{"compound": "Si3Ge (P-4m2) with Zn on 2.08% of the Si sites (7.5×10²⁰ cm⁻³)", "system": "ordered alloy, periodic array of neutral dopants, site beside 2 Si and 2 Ge, at the undoped r2SCAN lattice, site symmetry mm2, no spin-orbit coupling", "method": "LAK on r²SCAN geometries", "remark": "not checked against measurements; another form is close in energy, and other methods may prefer it; its carriers are neither clearly free nor bound", "doping-induced conduction band edge shift (aligned at the host cores) [eV]": 0.076, "Bloch character retained by the conduction band edge [%]": 97, "Zn-projected weight of the conduction-band edge [%]": 1.0, "CB edge exchange splitting (minority spin minus majority spin) [eV]": 0.013}
{"compound": "cubic BN (F-43m) doped with Mg on 1.56% of the B sites (1.3×10²¹ cm⁻³)", "system": "periodic charge-neutral doping, pristine r2SCAN lattice constants, SOC not included", "method": "HSE06 on r²SCAN geometries", "remark": "not checked against measurements; its carriers are neither clearly free nor bound", "doping-induced conduction band edge shift (aligned at the host cores) [eV]": 0.018, "Bloch character retained by the conduction band edge [%]": 98, "Mg-projected weight of the conduction-band edge [%]": 1.2}
{"compound": "γ-InSe (R3m) with 3.12 at.% of the Se sublattice occupied by N (5.3×10^20 cm^-3)", "system": "bulk layered compound, periodically repeated neutral dopant, 3-fold In-coordinated site in the top half of its layer along z, undoped r2SCAN+rVV10 lattice parameters, site symmetry 3m, scalar-relativistic", "method": "LAK on r²SCAN+rVV10 geometries", "remark": "not checked against measurements; another form is close in energy, and other methods may prefer it; its carriers are neither clearly free nor bound", "doping-induced conduction band edge shift (aligned at the host cores) [eV]": -0.082, "Bloch character retained by the conduction band edge [%]": 96, "N-projected weight of the conduction-band edge [%]": 1.5, "CB edge exchange splitting (minority spin minus majority spin) [eV]": 0.027}
{"compound": "ZnSe (F-43m) with Sb on 3.12% of the Se sites (6.9×10²⁰ cm⁻³)", "system": "periodic array of neutral dopants, at the undoped r2SCAN lattice, site symmetry -43m, no spin-orbit coupling", "method": "r2SCAN", "remark": "not checked against measurements; another form is close in energy, and other methods may prefer it; its carriers are neither clearly free nor bound", "doping-induced conduction band edge shift (aligned at the host cores) [eV]": 0.093, "Bloch character retained by the conduction band edge [%]": 97, "Sb-projected weight of the conduction-band edge [%]": 1.3, "CB edge exchange splitting (minority spin minus majority spin) [eV]": 0.006}